Calculated properties

- ordered In0.75Ga0.25Te0.25Se0.75 (space group Cm, no. 8), uniaxially strained by +2% along [001]: HSE06@PBE calculated direct band gap 0.697 eV
- W4SeTe7 (space group P3m1): rev-vdW-DF2 calculated direct band gap 0.664 eV
- Si2N2O (space group Cmc21), +1.2% biaxial strain in the (001) plane: DFT-PBEsol calculated direct band gap 4.771 eV
- ordered Al0.25In0.75N (space group Pm-3m, no. 221): DFT-r2SCAN calculated direct band gap 2.042 eV
- GeBiSbSe4, 2D form: WC (remark: doubtful: the gap is so narrow that the bands may be crossed or inverted) calculated direct band gap 0.401 eV
- ScAlN2 (space group P3m1), at 9 GPa: DFT-HSE06 calculated direct band gap 4.592 eV
- Li2H6SeSO10 (space group P1, no. 1), (010) plane strained biaxially by +0.8%: HSEsol calculated direct band gap 6.053 eV
- Ba3AsPO8 (space group R3m, no. 160), uniaxially strained by +1.5% along [0001]: HSE06@PBE calculated direct band gap 6.546 eV
- PbTiCl3I3, sheet, -0.8% biaxial strain in its plane: DFT-PBEsol calculated direct band gap 1.278 eV
- defect chalcopyrite Ga2CdSe4 (space group I-4, no. 82): DFT-r2SCAN calculated direct band gap 1.934 eV [experiment: smallest direct gap = 2.43 eV (direct, optical absorption)]
- GaB3N4 (space group Imm2, no. 44), at a pressure of 3 GPa: DFT (LDA) calculated direct band gap 1.993 eV
- SnGeCO (space group R3m, no. 160): DFT-PBE calculated direct band gap 1.491 eV
- SnPb3Te4 (space group R3m): HSEsol calculated direct band gap 0.223 eV
- ordered Hf0.5Zr0.5S2 (space group P-3m1, no. 164), at a pressure of 1 GPa: GW (G₀W₀@PBE) calculated direct band gap 2.292 eV
- AlB3Sb4 (space group P-43m, no. 215): RPBE+D3(BJ) (remark: doubtful: the gap is so narrow that the bands may be crossed or inverted) calculated direct band gap 0.058 eV
- ordered AlP0.5As0.5 (space group P-4m2, no. 115), with the lattice vectors of Ga2PAs: HSE06@PBE calculated direct band gap 2.087 eV